Computed values

| Formula | Symmetry | Case | lab value | Theory | Remark | Result |
|---|---|---|---|---|---|---|
| YbMgSn | P31m | neutral Sn vacancy (next to 3 Mg and 6 Yb), 27-atom supercell | - | r2SCAN meta-GGA | doubtful | average nearest-neighbor outward relaxation at the defect site -0.036 Å; displacement d_max of the most displaced host atom 0.148 Å |
| InAuCuBi | P3m1 | - | - | PET-MAD-S 1.6 (machine-learned potential) | - | modulus of rigidity (Hill average) 22.14 GPa; E_Hill 60.79 GPa; elastic stiffness coefficient c11 104.3 GPa; elastic stiffness coefficient c12 74.08 GPa; elastic stiffness coefficient c13 57.50 GPa; elastic stiffness coefficient c33 129.0 GPa |
| Y2Pt6P | R-3m | (0001) surface, 5.7 Å film | - | HSE03 | doubtful | density of electronic states g(E) within roughly 0.2 eV on either side of the Fermi level 0.284 states/eV per atom |
| V₃Ir | Fm3̄m | (110) facet, d_slab = 10.5 Å | bulk V3Ir (A15, Pm-3n): band gap 0 eV (a metal, no gap) | HSE06 hybrid DFT | - | computed VBM–CBM gap 0.00 eV |
| Y₂Cu₃Ga₂ | C2/m | - | - | DFT (PBEsol) | - | V/N 17.3 Å3/atom |
| Ca₂PdPtO₆ | P312 | - | - | optB88-vdW | doubtful | harmonic mean of the directional hole effective masses 2.794 m_e |
| TeAsI | C2/m | - | - | r2SCAN+D3(BJ) | - | unit-cell parameter a 13.80 Å; cell parameter along the b axis 4.058 Å; c-axis length 9.105 Å |
| MgMn₂Te₄ | I4₁/amd | - | - | r2SCAN meta-GGA | - | density of electronic states g(E) within roughly 0.4 eV on either side of the Fermi level 0.381 states/eV per atom; spin polarization ratio near the Fermi energy 95.60 %; largest single-site spin moment (m_max) 4.248 μ_B |
| Zr₃Au₂Al | Fd3̄m | substitutional Mo impurity at the Zr site, 1/12 substitution | - | r2SCAN meta-GGA | - | ⟨d_NN⟩ (dopant site, 14-fold coordination) 3.124 Å; lattice volume change on a per-atom basis -1.268 % |
| Mg₂ScSn₃ | Cmmm | (100) facet, d_slab = 4.5 Å | - | r2SCAN meta-GGA | - | nearest-neighbor distance averaged over all atoms 3.031 Å; slab thickness between the outermost nuclei 2.666 Å; minimum interatomic distance 2.961 Å |
| Rh₄CoAl₅ | P4/mmm | (101) facet, d_slab = 11.6 Å | - | HISS | - | workfunction 3.58 eV |
| FrRbCu₂Te₂ | Cm | (010) facet, d_slab = 6.5 Å | - | r2SCAN+rVV10 | - | CBM depth below vacuum 2.17 eV |
| Y₃Pt₂Ga₄ | C2/m | - | - | PET-OMat-S (machine-learned potential) | - | E_form -0.95 eV/atom |
| ordered Hf₀.₇₅Zr₀.₂₅S₀.₅Se₁.₅ | Pm | 2D form, 1L | - | HISS | - | computed VBM–CBM gap 1.67 eV |
| Pt5SSe4Te5 | P3m1 | Br substituting for Se (site 4 of 4), 1 in 12 | - | rVV10 | - | density of electronic states g(E) within roughly 0.4 eV on either side of the Fermi level 0.430 states/eV per atom |
| NbMoS₂Se₂ | Pmm2 | - | - | optB88-vdW | - | density of electronic states g(E) within roughly 0.4 eV on either side of the Fermi level 0.539 states/eV per atom |
| Al₃PAs₂ | C2 | (100) facet, d_slab = 5.9 Å | - | optPBE-vdW | - | ionization potential 5.51 eV |
| Ta₃W₄Cr | P4/mmm | - | - | PET-OMat-S (machine-learned potential) | - | elastic stiffness coefficient c44 71.89 GPa; Poisson's ratio (Hill) 0.355; polycrystalline longitudinal sound velocity 4.576 km/s; isotropic aggregate V_S 2.171 km/s; Debye temperature derived from elastic moduli 286.7 K |
| LaCu₄Al | Cmmm | - | - | r2SCAN meta-GGA | - | unit-cell parameter a 5.274 Å; cell parameter along the b axis 8.862 Å; c-axis length 4.164 Å; density ρ 7.168 g/cc; nearest-neighbor distance averaged over all atoms 2.626 Å; mean nearest-neighbour (NN) distance of aluminum for a coordination number of 8 2.563 Å |
| PdAu₂In₆ | Immm | (001) facet, d_slab = 13.7 Å | - | r2SCAN meta-GGA | - | density of electronic states g(E) within roughly 0.2 eV on either side of the Fermi level 0.423 states/eV per atom |
| Pt4Ni3Ga | I4/mmm | - | - | DFT (PBEsol) | without LO-TO splitting | ω_max(Γ) 248 cm-1 |
| Ta₂Sn₃S₂Se₈ | P3m1 | neutral Se vacancy (site 6 of 8), 45-atom supercell | - | r2SCAN meta-GGA | - | density of electronic states g(E) within roughly 0.4 eV on either side of the Fermi level 0.307 states/eV per atom |
| WRh₃ | P6₃/mmc | substitutional Re impurity at the W site, with 16.7% rhenium | - | TM | - | density of electronic states g(E) within roughly 0.4 eV on either side of the Fermi level 0.773 states/eV per atom |
| SrFeO6I | P312 | (11-20) surface, 10.4 Å film | - | DFT (PBEsol) | not the ground state; doubtful: two programs disagree under PBEsol | largest single-site spin moment (m_max) 2.829 μ_B |